DFT results

SrMgZn2F8 in Cmmm
functional: PET-MAD-S 1.6 (machine-learned potential)
remark: without LO-TO splitting
ω_max(Γ): 511 cm-1

AuAl in Pnma
functional: vdW-DF
remark: without LO-TO splitting
ω_max(Γ): 297 cm-1